DFT results

When CaTiTeO6 [No. 149] is calculated with r2SCAN meta-GGA, the band-gap shift per unit pressure is 15.6 meV/GPa, the computed change in band gap per unit volumetric strain is -1.55 eV and the B is 99.5 GPa.
When Pd4Ag3 [No. 139] is calculated with r2SCAN meta-GGA, the imaginary part of the interband dielectric function at 3 eV is 9.3 and the imaginary part of the interband dielectric function at 5 eV is 4.5.
We ran r²SCAN+U on Co4AmO8 [No. 12] and found that its saturation magnetization is 0.40 T and its P(EF) is 90 %.
We ran r2SCAN meta-GGA on Y2WIr3 [No. 194] and found that its Y-4d N(EF) per eV per Y atom is 0.57, its W-5d N(EF) per eV per W atom is 1.28 and its Ir-5d N(EF) per eV per Ir atom is 0.56.
We ran r²SCAN with spin–orbit coupling on YIn3Se6 [No. 11] and found that its spin-splitting energy ΔE (VB) is 0.00 meV, its valence-band spin-splitting constant is 0.00 eV Å, its conduction-electron spin splitting is 0.00 meV and its spin-splitting parameter α of the conduction band is 0.00 eV Å.
When Y3Al2Ge4 [P-1] is calculated with r2SCAN meta-GGA, the germanium 4p occupation number per atom is 3.0 and the DOS-weighted average of E − EF over occupied Ge 4p states is -3.44 eV.
When ordered ZrAs0.2P0.8 [No. 71] is calculated with r2SCAN meta-GGA, the reflectivity (450 nm) is 40 %, the reflectivity (550 nm) is 37 %, the reflectivity (633 nm) is 39 % and the reflectivity (650 nm) is 41 %.
We ran r2SCAN meta-GGA on La2CuGaAl6 [No. 99] and found that its compression modulus is 81 GPa.